DFT results

SrMgAmRuO6 (Pc)
functional: r²SCAN
effective mass of holes at 12° to the c-axis: 2.6 m₀
hole mass along the b-axis: 4.0 m₀
hole effective mass m_h* at 12° from the (100) normal: 4.2 m₀

Cs3Cd2GeBr9 (P-3m1)
functional: r2SCAN+rVV10
in-plane (ab) hole effective mass: 0.61 m₀
hole effective mass along [001]: 0.75 m₀

Cs3Cr2I9 (R-3c)
functional: r2SCAN+U+rVV10
in-plane (ab) hole effective mass: 0.94 m₀
hole effective mass along [001]: 1.6 m₀

NbTcS4 (Pm)
functional: r2SCAN+rVV10
hole effective mass at 9 degrees from the crystallographic a direction: 0.66 m₀
hole mass along the b-axis: 0.88 m₀
m_h at 9° to the (001) plane normal: 1.7 m₀

FeGeOS (P212121)
functional: r²SCAN
hole eff. mass (a direction): 1.2 m₀
hole effective mass along [001]: 1.7 m₀
hole mass along the b-axis: 3.6 m₀

HgBF4 (C2/m)
functional: r2SCAN+rVV10
hole mass along the b-axis: 3.3 m₀
hole effective mass at 12 degrees from the crystallographic a direction: 9.6 m₀
m_h at 12° to the (001) plane normal: 26 m₀

BaBi2US6 (R-3)
functional: r2SCAN+rVV10
in-plane (ab) hole effective mass: 5.6 m₀
hole effective mass along [001]: 2.0 m₀

C14H26Cl8Cu2N4O2 (P-1)
functional: r2SCAN+rVV10
effective hole mass 2° away from the [1−10] direction: 20 m₀

TlTbMgBr6 (P-31c)
functional: r2SCAN+rVV10
in-plane (ab) hole effective mass: 1.0 m₀
hole effective mass along [001]: 0.67 m₀

HfSnF6 (P2/c)
functional: r2SCAN+rVV10
hole effective mass m_h* at 12° from the (100) normal: 1.1 m₀
effective mass of holes at 12° to the c-axis: 2.1 m₀
hole mass along the b-axis: 2.9 m₀

CrP3O9 (Cc)
functional: r2SCAN+U
hole effective mass m_h* at 12° from the (100) normal: 2.4 m₀
hole mass along the b-axis: 18 m₀
effective mass of holes at 12° to the c-axis: 28 m₀

hexagonal MnInO3 (P63cm)
functional: r2SCAN+U
in-plane (ab) hole effective mass: 5.6 m₀
hole effective mass along [001]: 39 m₀

Zn2MnSbO6 (P1)
functional: r2SCAN+U
effective mass of holes at 16° to the ac-plane normal: 3.3 m₀
effective hole mass 12° away from the [101] direction: 12 m₀
effective hole mass 14° away from the [11−1] direction: 22 m₀

C10H14FN5O5 (P21)
functional: r2SCAN+rVV10
hole mass along the b-axis: 3.9 m₀
hole eff. mass (a direction): 12 m₀

ordered LiInTe1.5Se0.5 (C2)
functional: r2SCAN+rVV10
hole effective mass at 17 degrees from the crystallographic a direction: 0.24 m₀
hole mass along the b-axis: 0.94 m₀
m_h at 17° to the (001) plane normal: 4.6 m₀

Na2Cr2TiS6 (C2/m)
functional: r²SCAN
hole mass along the b-axis: 0.61 m₀
hole eff. mass (a direction): 0.96 m₀
hole effective mass perpendicular to the ab plane: 33 m₀

Na2U2SiO8F2 (I41/amd)
functional: r²SCAN
in-plane (ab) hole effective mass: 1.7 m₀
hole effective mass along [001]: 3.4 m₀

La2USe5 (Pnma)
functional: r2SCAN+rVV10
hole mass along the b-axis: 0.85 m₀
hole effective mass along [001]: 4.1 m₀

C4H12N4O6 (C2/c)
functional: r2SCAN+rVV10
hole mass along the b-axis: 19 m₀
m_h* normal to the bc plane: 44 m₀

FeAsTe (P21/c)
functional: r²SCAN
hole mass along the b-axis: 2.0 m₀
hole effective mass at 7 degrees from the crystallographic a direction: 2.2 m₀
m_h at 7° to the (001) plane normal: 4.5 m₀

SbI3Br2Cl6 (P-1)
functional: r2SCAN+rVV10
effective hole mass 4° away from the [110] direction: 1.3 m₀
effective hole mass 14° away from the [1−10] direction: 5.9 m₀
m_h at 14° to the (001) plane normal: 12 m₀

KAcCu2H6 (C2/c)
functional: r²SCAN
effective mass of holes at 9° to the c-axis: 0.75 m₀
hole mass along the b-axis: 1.1 m₀
hole effective mass m_h* at 9° from the (100) normal: 1.6 m₀

C11H20PPd (P-1)
functional: r2SCAN+rVV10
hole mass m_h at 8° off the b-axis: 5.7 m₀
effective hole mass 18° away from the [101] direction: 35 m₀

TaNb(PO4)3 (R3c)
functional: r²SCAN
in-plane (ab) hole effective mass: 5.6 m₀
hole effective mass along [001]: 3.3 m₀